DFT results

BEEF-vdW (VASP, cutoff ev: 600, free layers: 3, k points: 12, layers: 6, spin orbit: False) gives O* on the Pt monolayer of Pt/Ag/Pd(111) an adsorption energy E<sub>ads</sub> of O at 1/4 monolayer of -0.94 eV and a ν(O–surface) at 1/4 ML coverage of 443 cm-1. r2SCAN (VASP, free layers: 2, k points: 12, layers: 6, spin orbit: False) predicts that adsorbed oxygen on a single-layer Pt skin on Ir(111) (slab strained by +2%) has an adsorption energy E<sub>ads</sub> of O at 1/4 monolayer of -0.90 eV and a ν(O–surface) at 1/4 ML coverage of 455 cm-1. the mean of r2SCAN and BEEF-vdW predicts that adsorbed oxygen on a single-layer Re skin on Pt(111) (slab strained by +3%) has an adsorption energy E<sub>ads</sub> of O at 1/4 monolayer of -3.83 eV, a differential O adsorption energy from 1/4 to 1/2 ML of -3.56 eV, a ΔE<sub>ads</sub>(O, 1/2 → 1 ML) of -3.13 eV, a work function change at 1/4 ML of -0.19 eV, a ν(O–surface) at 1/4 ML coverage of 457 cm-1 and a surface–subsurface layer swap energy with adsorbed O of 0.50 eV atom⁻¹. the mean of r2SCAN and BEEF-vdW gives oxygen on a monolayer of Ir on Os on Ru(0001) at +1.35% strain an adsorption energy E<sub>ads</sub> of O at 1/4 monolayer of -1.45 eV, a differential O adsorption energy from 1/4 to 1/2 ML of -1.13 eV, a ΔE<sub>ads</sub>(O, 1/2 → 1 ML) of -0.21 eV and a surface–subsurface layer swap energy with adsorbed O of -0.11 eV atom⁻¹.